According to r2SCAN, a perfect crystal of hcp Ru (uniaxially strained normal to (20-21) at 0 K, clamped laterally, no shear deformation, smallest cell, slip suppressed by construction) has a mean lateral stress at the peak normal stress (tension positive) of 22.2 GPa.